Simulation summary

At the r2SCAN level, Li$_{2}$InPb$_{2}$ intermetallic (space group I4/mmm) shows a magnetic moment per atom of 0.0 μ_B/atom.
According to r2SCAN, Y2Rh4TlPb (space group R-3m) has a magnetic moment per atom of 0.1 μ_B/atom.
According to r2SCAN, CuIn3Ir2S8 (space group Imm2) has a magnetic moment per atom of 0.0 μ_B/atom.
At the r2SCAN level, magnesium hexafluorotitanate (space group Fm-3m) shows a magnetic moment per atom of 0.0 μ_B/atom.
At the r2SCAN level, Lu$_{2}$RuHg intermetallic (space group P4/mmm) shows a magnetic moment per atom of 0.0 μ_B/atom.
At the r2SCAN level, ordered K$_{0.5}$Na$_{0.5}$B$_{5}$C (space group I4/m) shows a magnetic moment per atom of 0.0 μ_B/atom.
At the rev-vdW-DF2 level, layered perovskite F$_{4}$K$_{2}$Mg shows a magnetic moment per atom of 0.0 μ_B/atom.
At the r2SCAN+rVV10 level, bismuth platinum iodide (BiPtI) (space group R-3m) shows a magnetic moment per atom of 0.0 μ_B/atom.
At the PBE level, lithium beryllium boride (Li$_{2}$BeB) (space group P2$_{1}$/m) shows a magnetic moment per atom of 0.0 μ_B/atom.
According to r2SCAN, copper indium chloride (CuInCl$_{2}$) (space group I-4m2) has a magnetic moment per atom of 0.0 μ_B/atom.
At the r2SCAN+rVV10 level, HKO$_{3}$Te (space group P1) shows a magnetic moment per atom of 0.0 μ_B/atom.
At the r2SCAN+rVV10 level, barium copper antimonide (BaCuSb) (space group P6$_{3}$/mmc) shows a magnetic moment per atom of 0.0 μ_B/atom.
According to rev-vdW-DF2, cesium dibromoiodide (space group R-3m) has a magnetic moment per atom of 0.0 μ_B/atom.
According to HSE06, strontium arsenide (SrAs$_{2}$) (space group P2$_{1}$/m) has a magnetic moment per atom of 0.0 μ_B/atom.
At the PBE level, sodium copper sulfide (NaCu$_{4}$S$_{3}$) (space group Cmcm) shows a magnetic moment per atom of 0.0 μ_B/atom.
According to PBEsol, scandium phosphide (Sc$_{7}$P$_{3}$) (space group P6$_{3}$mc) has a magnetic moment per atom of 0.0 μ_B/atom.